Computed values

aqueous [Ag(C3H4N2)(OH)] complex, linear, singlet, ligand bound by 1 ring N, protonated at ring N; ligand, in any protonation state: imidazole; B3LYP-D4/C-PCM with 12 explicit outer waters; mean length of the bonds between Ag and the ligand's endocyclic N 2.090 Å; average Ag–OH bond length 2.078 Å; H-bond count with outer waters (solute as donor) 2; number of hydrogen bonds accepted from outer-sphere water molecules 2
monocation [Ag(C3H4N2)(H2O)2]⁺ in water solution, T-shaped, singlet, ligand bound by 1 ring N, protonated at ring N; ligand, in any protonation state: imidazole; B3LYP-D4/C-PCM with 12 explicit outer waters; mean length of the bonds between Ag and the ligand's endocyclic N 2.120 Å; average Ag–Ow bond distance 2.474 Å; H-bond count with outer waters (solute as donor) 4; number of hydrogen bonds accepted from outer-sphere water molecules 1
aqueous [Ag(CH2N5)(H2O)] complex, linear, singlet, ligand bound by 1 ring N; ligand, in any protonation state: 5-aminotetrazolate; B3LYP-D4/C-PCM with 12 explicit outer waters; mean length of the bonds between Ag and the ligand's endocyclic N 2.097 Å; average Ag–Ow bond distance 2.148 Å; H-bond count with outer waters (solute as donor) 3; number of hydrogen bonds accepted from outer-sphere water molecules 4
monocation [Ag(C6H5N3)(H2O)3]⁺ in water solution, roughly tetrahedral, singlet, ligand bound by 1 ring N, protonated at ring N; ligand, in any protonation state: benzotriazole; B3LYP-D4/C-PCM with 12 explicit outer waters; mean length of the bonds between Ag and the ligand's endocyclic N 2.226 Å; average Ag–Ow bond distance 2.455 Å; H-bond count with outer waters (solute as donor) 7; number of hydrogen bonds accepted from outer-sphere water molecules 5